First-principles data

When NbVW2 (space group Fm-3m) is calculated with mBEEF, the density of states within about 0.2 eV of the Fermi energy is 0.657 states/eV per atom and the average vF is 6.764 10⁵ m/s.
We ran BEEF-vdW on Al2HfN2 (space group R-3m, #166) (lattice fixed to that of Sc2HfN2) and found that its density of states within about 0.2 eV of the Fermi energy is 0.319 states/eV per atom.
We ran rMS-RPBEl on Pd5Ag3 (space group Cmmm, #65) (+0.8% axial strain in the [010] direction) and found that its density of states within about 0.2 eV of the Fermi energy is 0.806 states/eV per atom, its total energy per atom referenced to zero strain is 0.216 meV/atom and its uniaxial stress σ (positive in tension) is 0.705 GPa.
We ran TM on TiTaZnC (space group R3m, #160) and found that its density of states within about 0.2 eV of the Fermi energy is 0.623 states/eV per atom and its average vF is 3.213 10⁵ m/s.